r²SCAN+rVV10//rev-vdW-DF2 gives the bond scission of adsorbed Al(CH3)Cl that gives Al(CH3)* and Cl* on cobalt (0001) (remark: the same calculation in rev-vdW-DF2 missed its lab check) an activation barrier from the adsorbed reactant of 0.01 eV.

transition-state theory on rev-vdW-DF2//r²SCAN+rVV10 (no better than guessing on published processes) gives the initial uptake of trichloro(cyclopentadienyl)hafnium with no inhibitor on bare copper(111) versus amorphous Al2O3, OH coverage 7.2 nm⁻² (precursor at 10 Pa) (remark: this method missed its lab check on sticking probabilities; first steps on ideal surfaces, not a film's selectivity; one patch of a glass that a learned potential made; the limits are for a further step that takes 1 s or no time; the slab has a lower form; this approach missed its lab check on selectivity; uptake on Al2O3 may be too high) a lower limit of log10 of the uptake rate on Cu(111) over that on Al2O3 (150 °C) of -9.6, a lower limit of log10 of the uptake rate on Cu(111) over that on Al2O3 (250 °C) of -11.2, a lower limit of log10 of the uptake rate on Cu(111) over that on Al2O3 (350 °C) of -12.1, a upper limit of log10 of the uptake rate on Cu(111) over that on Al2O3 (150 °C) of -0.1, a upper limit of log10 of the uptake rate on Cu(111) over that on Al2O3 (250 °C) of -0.6 and a upper limit of log10 of the uptake rate on Cu(111) over that on Al2O3 (350 °C) of -1.2.